Calculated properties

OH-terminated amorphous Ta₂O₅ (4.7 OH nm⁻²), etch step *Ta + *OH + HCl(g) + H2O(g) → *Ta-Cl + H2O(g) + H2O(g) (HCl turning OH into H2O, with H2O as the proton's relay), site Ta initially bonded to O at 1.90, 1.90, 1.90, 2.04, 2.09 and 2.10 Å, 1.27 nm² cell
functional: r2SCAN+rVV10
remark: one patch of a glass that a learned potential made; the surface is metastable, as it has a lower form
vibrational zero-point term in the energy of co-adsorption of both unreacted molecules: 0.17 eV
ZPE correction to the reaction energy (separated reactants → separated products): 0.07 eV

Si(111), with one H on each top Si atom, etch step (*Si)GeH2(OH) + HF(g) + H2O(g) → *SiH + GeH2F(OH)(g) + H2O(g) (HF breaking the last Ge-Si back bond, with H2O as the proton's relay), 1.15 nm² cell
functional: r2SCAN+rVV10
remark: the reference surface relaxed to a lower form
vibrational zero-point term in the energy of co-adsorption of both unreacted molecules: 0.18 eV
ZPE correction to the reaction energy (separated reactants → separated products): 0.00 eV

SiO₂(101) (α-cristobalite) with a surface hydroxyl density of 4.9 nm⁻² in the form of single silanols, etch step (*O)3Si(OH) + HF(g) + NH3(g) → (*O)3SiF + H2O(g) + NH3(g) (HF replacing OH, with NH3 as the proton's relay), 1.63 nm² surface cell
functional: r2SCAN+rVV10
remark: a proton is already shared or passed in the adsorbed state; other bonds change too
ZPE correction to ΔE_coads of both molecules before reaction: 0.27 eV

chlorine-terminated rutile TiO₂ (110) facet with 2.6 bridging and 2.6 singly coordinated Cl per nm², etch step *TiCl2 + *O + HF(g) + HF(g) → *TiCl2-F + *O-H + HF(g), where F is shared with Ti (HF splitting its H-F bond over TiCl2 and O, with a second HF as the proton's relay), site with four Ti–O bonds (1.83, 1.84, 1.96, 2.01 Å) and two Ti–Cl bonds (2.47, 2.50 Å) on one Ti in the starting structure, 1.15 nm² per cell
functional: r2SCAN+rVV10
remark: includes the strain of a crowded layer; sensitive to the slab's thickness
ZPE correction to ΔE_coads of both molecules before reaction: 0.11 eV